Crystal	Symmetry	Method	Total magnetic moment per atom [μB per atom]
Na₃Cr₄O₁₂	R3, No. 146	r2SCAN+U	0.16
NaNi2AlO6	C2/m	r2SCAN+rVV10	0.00
CdI2-type GeI2	P-3m1	r2SCAN+rVV10	0.00
CsCa(OH)₃	R3, No. 146	r2SCAN+rVV10	0.00